Li1 O4 Rh1 Sn1 (Imma) | DFT-r2SCAN | main component V_zz of the EFG tensor at Li -0.032 ×10²¹ V/m² | EFG asymmetry parameter η at the Li site 0.26 | Li quadrupolar coupling magnitude 0.031 MHz | highest pure quadrupole resonance frequency of lithium 0.016 MHz | main component V_zz of the EFG tensor at Rh -1.33 ×10²¹ V/m² | EFG asymmetry parameter η at the Rh site 0.53